DFT results

According to HSE06, Co₂GeS₄ [Pnma] has a computed band gap of 0.00 eV. At the r2SCAN+rVV10 level, CuFe₂SnC₂O₄F₁₂ [C2/c] shows a density of 3.43 g/cm³, an energy above competing phases of 42 meV/atom and a cohesive energy of 4.67 eV/atom.